With PBEsol, we obtain for a neutral vacant rhodium site (Va(Rh)) (8-fold site) in Mg4Rh3Ni (#166) (32-atom cell) a DOS within ~0.4 eV of E_F of 0.665 states/eV per atom.
With PBEsol, we obtain for Bi substituting for Si in Pt3Si (C2/m) (1 in 8) a DOS within ~0.4 eV of E_F of 0.345 states/eV per atom.